Computed values

Within MACE-MPA-0 (machine-learned potential), Ti3GeO8 (Cmmm) (+2.4% biaxial strain in the (010) plane) is found to have an average volume per atom of 11 Å³/atom.